1. Sb in place of Si at the interface of SiO2 on 4H-SiC(0001), 1.74×10¹⁴ per cm²: HSE06 (remark: an idealized interface; this method failed its lab check) segregation energy referenced to the 4H-SiC interior (negative favours the interface) -0.96 eV
2. CoSi2/Si(001) contact with a half-occupied Co interface layer and Al dopant atoms on interfacial Si sites, 2D concentration of 0.84×10¹⁴ atoms per cm²: r2SCAN (remark: the contact is strongly strained; an idealized interface; this method failed its lab check) dopant segregation energy (interface minus Si bulk) -1.14 eV, segregation energy E_seg from the CoSi2 interior -0.26 eV
3. As-terminated ErAs(001)/GaAs(001) heterointerface with Ge substituted for Ga, 2D concentration of 1.56×10¹⁴ atoms per cm²: HSE06 (remark: the reference site may not be converged; a lone dopant may differ; an idealized interface; the same calculation in r2SCAN failed its lab check on Si and Ge) segregation energy E_seg from the GaAs interior -1.09 eV
4. N substituting for Ge or Si at the Si/Si0.75Ge0.25(001) interface, 2D concentration of 1.66×10¹⁴ atoms per cm²: r2SCAN (remark: another sort of site lies lower; the alloy is an ordered stand-in; a nearly equal site gives another shift) segregation energy E_seg from the Si0.75Ge0.25 interior -0.01 eV, dopant segregation energy (interface minus Si bulk) -0.12 eV, partition energy ΔE (in Si − in Si0.75Ge0.25) 0.11 eV, change in the band offsets of Si relative to Si0.75Ge0.25 -0.05 eV
5. Cu interstitial at the interface between Si0.75Ge0.25 and the Si(110) substrate, 2D concentration of 1.19×10¹⁴ atoms per cm²: HSE06 (remark: the alloy is an ordered stand-in) dopant segregation energy (interface minus Si bulk) -0.01 eV, segregation energy E_seg from the Si0.75Ge0.25 interior -0.06 eV, partition energy in Si0.75Ge0.25 relative to Si 0.05 eV
6. As in place of Si at the interface of SiO2 on Si(001), graded model, 1.69×10¹⁴ per cm²: r2SCAN (remark: a nearly equal site gives another shift; an idealized interface; this method failed its lab check) dopant segregation energy (interface minus Si bulk) -0.01 eV
7. F substituting for O at the Pt(110)/β-Ga2O3(100) interface, 2D concentration of 1.89×10¹⁴ atoms per cm²: HSE06 (remark: the reference site may not be converged; a lone dopant may differ; an idealized interface; the same calculation in r2SCAN failed its lab check on Si and Ge) ΔE_seg (bulk β-Ga2O3 → interface) -1.58 eV
8. beryllium substituting for gallium at the Pd(001)/GaN(0001) interface, 2D concentration of 1.42×10¹⁴ atoms per cm²: r2SCAN (remark: the reference site may not be converged; a lone dopant may differ; an idealized interface; this method failed its lab check on Si and Ge) segregation energy E_seg from the GaN interior -0.84 eV
9. Mn substituting for Al, Ga or In at the In0.5Al0.5As/In0.5Ga0.5As(001) interface, 2D concentration of 1.44×10¹⁴ atoms per cm²: r2SCAN segregation energy E_seg from the In0.5Ga0.5As interior 0.02 eV, segregation energy E_seg from the In0.5Al0.5As interior -0.10 eV, ΔE for solute transfer (bulk In0.5Ga0.5As → bulk In0.5Al0.5As) 0.12 eV
10. tin substituting for gallium at the Pt(311)/GaN(10-10) interface, 2D concentration of 2.02×10¹⁴ atoms per cm²: HSE06 (remark: the reference site may not be converged; a lone dopant may differ; an idealized interface; the same calculation in r2SCAN failed its lab check on Si and Ge) segregation energy E_seg from the GaN interior -2.45 eV
11. oxygen at an interfacial interstitial position in the Sc3Si5(11-20)/Si(001) contact, 2D concentration of 1.12×10¹⁴ atoms per cm²: r2SCAN (remark: another sort of site lies lower; an idealized interface; this method failed its lab check) dopant segregation energy (interface minus Si bulk) -1.50 eV, segregation energy E_seg from the Sc3Si5 interior -1.02 eV, partition energy in Sc3Si5 relative to Si -0.47 eV, change in the conduction-band Schottky barrier with dopant segregation (doped − undoped) -0.01 eV
12. W in place of Ni at the interface of NiSi0.5Ge0.5(10-1) on Si0.5Ge0.5(111), 1.88×10¹⁴ per cm²: HSE06 (remark: a nearly equal site gives another shift; an idealized interface; the same calculation in r2SCAN failed its lab check) segregation energy E_seg from the NiSi0.5Ge0.5 interior -0.95 eV, change in the conduction-band Schottky barrier with dopant segregation (doped − undoped) 0.07 eV
13. O as an interstitial at the interface of Ge on Si0.25Ge0.75(001), 1.59×10¹⁴ per cm²: HSE06 (remark: the alloy is an ordered stand-in) segregation energy E_seg from the Si0.25Ge0.75 interior 0.02 eV, dopant segregation energy (interface minus Ge bulk) -1.80 eV, partition energy ΔE (in Ge − in Si0.25Ge0.75) 1.83 eV, change in the band offsets of Ge relative to Si0.25Ge0.75 -0.06 eV
14. F interstitial at the interface between GaAs and the Ge(110) substrate, 2D concentration of 1.46×10¹⁴ atoms per cm²: HSE06 dopant segregation energy (interface minus Ge bulk) -0.27 eV, segregation energy E_seg from the GaAs interior -0.15 eV, partition energy in GaAs relative to Ge -0.12 eV
15. Si(111)/TiSi(001) heterointerface with N atoms occupying Si sites, 2D concentration of 0.49×10¹⁴ atoms per cm²: r2SCAN (remark: another sort of site lies lower; the contact is strongly strained; an idealized interface; this method failed its lab check) dopant segregation energy (interface minus Si bulk) -1.66 eV, segregation energy E_seg from the TiSi interior -1.15 eV
16. Tl in place of Ge or Si at the interface of Ge on Si0.25Ge0.75(001), 0.79×10¹⁴ per cm²: r2SCAN (remark: the alloy is an ordered stand-in) segregation energy E_seg from the Si0.25Ge0.75 interior -0.09 eV, dopant segregation energy (interface minus Ge bulk) 0.03 eV
17. In0.5Ga0.5As/InP(001) heterojunction with an interfacial Cu interstitial, 2D concentration of 0.72×10¹⁴ atoms per cm²: r2SCAN segregation energy E_seg from the InP interior -0.03 eV, segregation energy E_seg from the In0.5Ga0.5As interior -0.02 eV
18. TiN(111)/4H-SiC(0001) interface with B substituted for Si, 2D concentration of 3.05×10¹⁴ atoms per cm²: r2SCAN (remark: the reference site may not be converged; an idealized interface; this method failed its lab check on Si and Ge) segregation energy referenced to the 4H-SiC interior (negative favours the interface) -0.42 eV
19. F as an interstitial at the interface of Si on Si0.75Ge0.25(001), 0.83×10¹⁴ per cm²: r2SCAN (remark: the alloy is an ordered stand-in) segregation energy E_seg from the Si0.75Ge0.25 interior -0.03 eV, dopant segregation energy (interface minus Si bulk) -0.02 eV
20. O as an interstitial at the interface of Ge on Si(110), 0.8×10¹⁴ per cm²: r2SCAN dopant segregation energy (interface minus Si bulk) -0.04 eV, dopant segregation energy (interface minus Ge bulk) -1.58 eV, band offset shift (Ge − Si) 0.00 eV
21. C in place of Si at the interface of C54-TiSi2(010) on Si(001), 0.67×10¹⁴ per cm²: r2SCAN (remark: another sort of site lies lower; the contact is strongly strained; an idealized interface; this method failed its lab check) dopant segregation energy (interface minus Si bulk) -0.99 eV, segregation energy from bulk C54-TiSi2 -2.81 eV
22. Mo_Ti substitutional defect at the Si(001)/C49-TiSi2(010) interface, 2D concentration of 1.69×10¹⁴ atoms per cm²: HSE06 (remark: the contact is strongly strained; an idealized interface; the same calculation in r2SCAN failed its lab check) E_interface − E_bulk(C49-TiSi2) of the dopant -0.88 eV
23. Ni_Co at the B-type CoSi2(111)/Si(111) interface, 2D concentration of 0.65×10¹⁴ atoms per cm²: r2SCAN (remark: the contact is strongly strained; an idealized interface; this method failed its lab check) segregation energy E_seg from the CoSi2 interior 0.53 eV
24. CoSi2(001)/Si(001) interface containing a half-occupied Co plane, with Sc substituted for Co, 2D concentration of 1.69×10¹⁴ atoms per cm²: HSE06 (remark: another sort of site lies lower; the contact is strongly strained; a lone dopant may differ; an idealized interface; the same calculation in r2SCAN failed its lab check) segregation energy E_seg from the CoSi2 interior -2.57 eV
25. Na_i at the β-Si3N4/Si(111) interface, 2D concentration of 1.95×10¹⁴ atoms per cm²: HSE06 (remark: another sort of site lies lower; an idealized interface; this method failed its lab check) dopant segregation energy (interface minus Si bulk) -1.98 eV, electron potential energy step due to the dopant, Si3N4 side minus Si side -0.28 eV
26. Al_Ge or Al_Si at the Si0.75Ge0.25/Si(001) interface, 2D concentration of 1.69×10¹⁴ atoms per cm²: HSE06 (remark: the alloy is an ordered stand-in) dopant segregation energy (interface minus Si bulk) -0.19 eV, segregation energy E_seg from the Si0.75Ge0.25 interior 0.04 eV, partition energy in Si0.75Ge0.25 relative to Si -0.23 eV
27. C in place of Ge or Si at the interface of Si0.5Ge0.5 on Si(111), 1.95×10¹⁴ per cm²: HSE06 (remark: the alloy is an ordered stand-in) dopant segregation energy (interface minus Si bulk) -0.09 eV, segregation energy E_seg from the Si0.5Ge0.5 interior -0.12 eV, partition energy in Si0.5Ge0.5 relative to Si 0.03 eV, band offset shift (Si0.5Ge0.5 − Si) -0.08 eV
28. S in place of Si at the interface of TiSi(010) on Si(110), 1.59×10¹⁴ per cm²: HSE06 (remark: the contact is strongly strained; an idealized interface; the same calculation in r2SCAN failed its lab check) dopant segregation energy (interface minus Si bulk) -2.62 eV, segregation energy E_seg from the TiSi interior -1.15 eV, partition energy in TiSi relative to Si -1.47 eV
29. TiC(111)/4H-SiC(000-1) interface with Mo substituted for Ti, 2D concentration of 0.76×10¹⁴ atoms per cm²: r2SCAN (remark: an idealized interface; this method failed its lab check on Si and Ge) segregation energy E_seg from the TiC interior 0.16 eV, change in the conduction-band Schottky barrier with dopant segregation (doped − undoped) 0.05 eV
30. C replacing Ge or Si at the interface between Ge and the Si(111) substrate, 2D concentration of 1.95×10¹⁴ atoms per cm²: r2SCAN dopant segregation energy (interface minus Si bulk) -0.03 eV, dopant segregation energy (interface minus Ge bulk) -0.23 eV, transfer energy from bulk Si to bulk Ge 0.20 eV
31. Pt in place of Au at the interface of Au(001) on GaAs(001), 0.78×10¹⁴ per cm²: r2SCAN (remark: an idealized interface; this method failed its lab check on Si and Ge) dopant segregation energy (interface minus Au bulk) -0.37 eV, change in the conduction-band Schottky barrier with dopant segregation (doped − undoped) 0.00 eV
32. F as an interstitial at the interface of SiO2 on Si(001), model with a dimer, 0.84×10¹⁴ per cm²: r2SCAN (remark: an idealized interface; this method failed its lab check) dopant segregation energy (interface minus Si bulk) -1.71 eV, electron potential energy step due to the dopant, SiO2 side minus Si side -0.05 eV